Q: What does r2SCAN+rVV10 give for hexagonal Ce-Ti-Bi compound Ce3TiBi5 (P6_3/mcm, hexagonal)?
A: The E_form is -0.86 eV atom⁻¹.

Q: What does r2SCAN+rVV10 give for WO3N2H4 (P3221)?
A: The calculated energy gap is 3.61 eV.

Q: What does DFT (r2SCAN) give for orthorhombic O9P2Th2 (Cmce, orthorhombic)?
A: The average volume per atom is 16.6 A^3/atom.

Task: estimate the hybrid DFT (HSE06) result for rhombohedral Cr2Se3 (R-3).
Answer: calculated energy gap 0.00 eV